First-principles data

Crystal; Case; Functional; Remark; Fermi-referenced Ir 4f7/2 XPS binding energy calibrated to a single measured peak [eV]; Ir 4f7/2 CLS relative to the substrate component [eV]
Ir(111) with one fcc-bound O atom per four top-layer Ir atoms (2×2 periodicity); "surface Ir atom (bonded to 9 Ir, and to O of the adsorbate; 1.2 Å below the adsorbate-free surface's top heavy atom) beside intact adsorbed H2O2, adsorbed at an areal density of 0.98/nm²"; PBEsol ΔSCF on r²SCAN+rVV10 geometries; at best metastable, as a reacted form is lower; 60.48; -0.33